Simulation summary

Within PBEsol, hexagonal SnCuDy (P6_3mc) is found to have a net magnetic moment μ of 1.61 μB/atom.

Within r2SCAN, a (110)-oriented surface of tetragonal Ga4Co5Mn (P4/mmm) (d_slab = 6.0 Å) (remark: doubtful: the cell isn't fully relaxed) is found to have a net magnetic moment μ of 0.81 μB/atom.

Within LDA, a (001) film of HfVO4 (about 10 Å thick ({110} on the underlying tetragonal axes)) is found to have a net magnetic moment μ of 0.17 μB/atom.

Within HSE06, cubic In3Ho (Pm-3m) is found to have a net magnetic moment μ of 1.01 μB/atom.

A (010)-oriented surface of monoclinic TiVLiSe4 (Cm) (d_slab = 5.2 Å) was studied in LDA, where its net magnetic moment μ equals 0.11 μB/atom.

Within PBEsol, a (100)-oriented surface of monoclinic Co2Ge3O8 (C2/m) (d_slab = 9.5 Å) is found to have a net magnetic moment μ of 0.46 μB/atom.

orthorhombic CuPd2Ni2 (Cmcm) was studied in PBEsol+SOC, where its net magnetic moment μ equals 0.35 μB/atom.

Experimentally, MnSi (P213) has a saturation moment per atom of 0.2 μB (B20, spontaneous moment per Mn; helimagnetic in zero field). B20 MnSi was studied in PBEsol, where its net magnetic moment μ equals 0.46 μB/atom.